t-ZrO2:Sm (P42/nmc) with 18.8% Sm on the cation sublattice and 4.69% charge-compensating V_O on the O sublattice, zero stress, one Zr26Sm6O61 special quasirandom structure (SQS) / r2SCAN meta-GGA (remark: the same calculation in r2SCAN+rVV10 missed its lab check; the polar phase is strongly distorted; the tetragonal cell is distorted, and is tetragonal only on average; nearer to cubic than to tetragonal) / total energy relative to the ferroelectric orthorhombic phase (Pca21): -49.9 meV per formula unit
monoclinic HfO2 (P21/c, #14), point defect S_O, 3-fold Hf-coordinated O site, mean distance 2.08 Å, total magnetic moment 0 μB for q = +2 and 1 μB for q = +1 / r2SCAN meta-GGA (remark: it has rearranged away from the named sites; one charge is never the lowest (negative U)) / total mass-weighted distortion ΔQ (+2/+1): 4.50 amu^½ Å / largest single-atom relaxation between charge states +2 and +1: 0.42 Å
4H-SiC, point defect Co_Si, Si(h) site, total magnetization 0 μ_B (q = +1) and 1 μ_B (q = 0) / HSE06 + one-dimensional multiphonon theory (remark: a lower electronic state was found; other routes probably dominate; such values missed their lab check badly, and real capture can be far faster) / hole capture cross section by direct multiphonon emission at 300 K for the defect in charge state 0: 2.8e-19 cm² / hole capture cross section by direct multiphonon emission at 150 K for the defect in charge state 0: 3.3e-19 cm² / hole capture cross section by direct multiphonon emission at 450 K for the defect in charge state 0: 2.8e-19 cm² / direct multiphonon hole capture coefficient at 300 K for the defect in charge state 0: 2.5e-12 cm³/s / apparent activation energy E_σ for hole capture at charge 0, from the cross-section near 300 K: 0.00 eV
Hg3Tl (Pm-3m, #221), r2SCAN-optimized geometry / LAK / Fermi velocity averaged over the Fermi surface: 12.6 ×10⁵ m/s
clean silicon (100) surface with p(2×2) ordering of buckled dimers, SnCl4 adsorbed, slab cell with a surface area of 1.18 nm² / transition-state theory on rev-vdW-DF2//r²SCAN+rVV10 (remark: this method missed its lab check on desorption; a lower, reacted state exists) / Arrhenius E_des for intact molecular desorption at 250 °C: 0.47 eV / decadic logarithm of the molecular desorption rate constant in s⁻¹ at 150 °C: 9.9 / decadic logarithm of the molecular desorption rate constant in s⁻¹ at 250 °C: 11.0 / decadic logarithm of the molecular desorption rate constant in s⁻¹ at 350 °C: 11.7 / decadic logarithm of the molecular desorption rate constant in s⁻¹ at 450 °C: 12.2
the reaction Co(CH2CHCH2)(CO)3(g) + 2 SiH4(g) → CoSi2(s) + 3/4 CH3CHCH2(g) + 3/8 C2H4(g) + 3 CO(g) + 7/2 H2(g) / rev-vdW-DF2 (remark: this method missed its lab check, putting depositions too far uphill) / electronic energy change of the reaction, ΔE: 0.42 eV / reaction free energy ΔG(T = 200 °C, p_i = 1 bar for each gas): -2.59 eV / reaction free energy ΔG(T = 300 °C, p_i = 1 bar for each gas): -3.17 eV / reaction free energy ΔG(T = 400 °C, p_i = 1 bar for each gas): -3.76 eV
a-SiO2 with 4.1 F/nm², ligand transfer F* + Al(CH3)3 → CH3* + AlF(CH3)2, which hands CH3 to a top Si atom (originally bonded to 3 O and 1 F), A = 1.45 nm² per surface cell / rev-vdW-DF2//r²SCAN+rVV10 (remark: not checked against measurements; one patch of a glass that a learned potential made) / pre-reaction adsorption energy, negative for a bound state: -0.53 eV / energy change of reaction, separated reactants to products after desorption: -0.77 eV / reaction energy from the separated reactants to the adsorbed products, before desorption: -1.31 eV / product desorption energy: 0.55 eV
the aqueous cleavage of the Ge-Si bond of Ge(GeH3)2(OH)-SiH3 (a cluster model of SiGe) by HF2⁻, 3 further explicit waters, etchant at 1 mol/L, an alternative to the lowest path found, associative path / LC-ωPBE-D3(BJ)/SMD//B3LYP-D4 (remark: this method missed its lab check; ωB97M-V's barriers for Ge and SiGe are far above those from measured etch rates) / effective activation Gibbs energy at 25 °C (maximum rise above the lowest preceding minimum, reactants included): 167.1 kJ/mol
H2S adsorbed on bare TaC(100), coverage 0.78 per nm², intact / rev-vdW-DF2 (remark: the same calculation in r2SCAN+rVV10 missed its lab check) / adsorption energy (negative if bound): -0.74 eV
reaction of TaBr5 with SiH4 to form Ta(SiH3)Br4 and HBr in the gas phase / transition-state theory with Eckart tunneling on r²SCAN-D4//ωB97X-D3(BJ) (remark: not checked against measurements) / common logarithm of the high-pressure limiting rate coefficient in cm³ molecule⁻¹ s⁻¹ at 100 °C: -31.3 / common logarithm of the high-pressure limiting rate coefficient in cm³ molecule⁻¹ s⁻¹ at 200 °C: -27.3 / common logarithm of the high-pressure limiting rate coefficient in cm³ molecule⁻¹ s⁻¹ at 300 °C: -24.6 / common logarithm of the high-pressure limiting rate coefficient in cm³ molecule⁻¹ s⁻¹ at 400 °C: -22.7
gas-phase reaction Si3H8⁻ → SiH(SiH3)2⁻ + H / ωB97M-V//ωB97X-D3(BJ) (remark: not checked against measurements; the ion is at best metastable) / 0 K dissociation energy: 1.31 eV
CH3NCH2* → CH2NCH2* + H* on Hf/N-terminated HfN(100) / harmonic transition-state theory on rev-vdW-DF2 (remark: this method missed its lab check on barriers; the program warned about an electronic state) / log10 of the rate constant of the forward reaction in s⁻¹ at 200 °C: 7.5 / log10 of the rate constant of the forward reaction in s⁻¹ at 300 °C: 8.4 / log10 of the rate constant of the forward reaction in s⁻¹ at 400 °C: 9.0 / log10 of the backward rate constant in site⁻¹ s⁻¹ at 300 °C and unit coverages: 10.4 / log10 of the reaction probability per incident gas molecule at 300 °C: 0.0
gas-phase reaction BCl2(OiPr) → BCl(OiPr) + Cl / ωB97M-V//PBE0-D3(BJ) (remark: not checked against measurements) / bond dissociation energy at 298 K (as an enthalpy): 510.6 kJ/mol / reaction Gibbs free energy at 298 K and 1 bar: 468 kJ/mol / reaction Gibbs free energy at 500 K and 1 bar: 439 kJ/mol / reaction Gibbs free energy at 700 K and 1 bar: 410 kJ/mol
GaAs (F-43m, #216), sheared along [11-2] on the (111) plane with hydrostatic pressure held at 4 GPa, remaining stresses relaxed, stress and strain referenced to the hydrostatically compressed crystal / r2SCAN meta-GGA / normal strain ε_n across the shear plane at γ = 1.4%: 0.0 % / normal strain ε_n across the shear plane at γ = 3.5%: 0.0 % / normal strain ε_n across the shear plane at γ = 7%: 0.1 % / normal strain ε_n across the shear plane at γ = 10.5%: 0.1 % / normal strain ε_n across the shear plane at γ = 14%: 0.1 % / normal strain ε_n across the shear plane at γ = 17.5%: 0.1 %
AlN, layered hexagonal, buckling suppressed by constraint, Y dopant on 16.7% of cation sites, epitaxial constraint: wurtzite-phase (0001), biaxial strain 0%, single quasirandom configuration, Al40Y8N48 / HSE06 on r²SCAN+rVV10 geometries (remark: not checked against measurements) / E_VBM − E_VBM(wurtzite film), aligned at the anions: 1.18 eV / lowest unoccupied level with respect to that of the wurtzite film, using the anions for alignment: -0.19 eV
Gd-substituted polar orthorhombic Hf0.5Zr0.5O2 with Gd on 6.25% of cation sites and 1.56% of the O sites vacant to compensate it, (111)-oriented film, ε = +1% (biaxial), one Hf15Zr15Gd2O63 special quasirandom structure, monodomain, x1 along the long cell axis, x3 along P referenced to fluorite / r2SCAN meta-GGA (remark: not checked against measurements) / e33: -1.25 C/m² / e31: -2.02 C/m² / e32: -1.71 C/m² / e15: -0.33 C/m² / e24: 0.64 C/m²
Ru(0001) with adsorbed (CH3)3CNH2 / rev-vdW-DF2 (remark: this method missed its lab check) / adsorption energy E_ads (negative = bound): -1.44 eV / E_form (ref. CH4(g), NH3(g), H2(g)): 1.16 eV
Mg at the Σ3 (112)[1-10] symmetric tilt grain boundary (coherent twin) in bcc Mo, 1.37 solute atoms per nm² / DFT (PBEsol) (remark: the same calculation in r2SCAN missed its lab check; the solute's site lies off the boundary plane) / most negative segregation energy among the sites, from the most stable site in bulk Mo (negative = attractive): 0.02 eV
NiB (Cmcm) / r²SCAN+SOC (remark: not checked against measurements) / resistivity–mean free path product for transport along a, constant-λ approximation: 14.5 ×10⁻¹⁶ Ω m² / ρ₀λ product along b (constant mean free path approximation): 10.8 ×10⁻¹⁶ Ω m² / ρλ along the c axis at constant λ: 8.93 ×10⁻¹⁶ Ω m² / direction-averaged ρ₀λ product (constant mean free path approximation): 11.0 ×10⁻¹⁶ Ω m²
amorphous InGaZnO4 (cooled at 270 K/ps), O atom (bonded to 1 In, 1 Ga and 2 Zn at 1.89 to 2.22 Å), defect-free, quenched sample 6 / r²SCAN with semicore states (remark: such values missed their lab check; a learned potential made the glass) / C_Q(¹⁷O): 3.04 MHz
Li interstitial within a freestanding 2H-MoTe2 monolayer / rev-vdW-DF2 (remark: the same atoms are lower as another defect; such values missed their lab check) / transition level ε(+/0) measured from the VBM: -0.04 eV / donor ionization energy (+/0): 1.15 eV / vacuum-aligned ε(+1/0): -5.12 eV / acceptor ionization energy (0/-): 0.82 eV / transition level ε(0/-) measured down from the CBM: 0.29 eV / vacuum-aligned ε(0/-1): -4.26 eV
wurtzite Al0.75Sc0.25N with Zn on 18.8% of the cation sites and compensating vacancies on 6.25% of the N sites, zero stress, one Al27Sc12Zn9N45 special quasirandom structure (SQS) / DFT-LDA / ε_⊥^S (static, E ⊥ c): 9.61 / static dielectric constant parallel to c at constant strain, ε_∥^S: 13.94
isolated neutral Be–Y atom pair, head-on approach along the lowest potential curve found, at the stated c.m. energy / scalar-relativistic LDA (remark: not checked against measurements) / distance of closest approach at 1 eV: 1.850 Å / distance of closest approach at 3 eV: 1.629 Å / distance of closest approach at 10 eV: 1.304 Å / distance of closest approach at 30 eV: 1.047 Å / distance of closest approach at 100 eV: 0.775 Å / distance of closest approach at 300 eV: 0.541 Å
isolated neutral O–Au atom pair, head-on approach along the lowest potential curve found, at the stated c.m. energy / scalar-relativistic CCSD(T) (remark: not checked against measurements) / distance of closest approach at 1000 eV: 0.4942 Å / distance of closest approach at 3000 eV: 0.3338 Å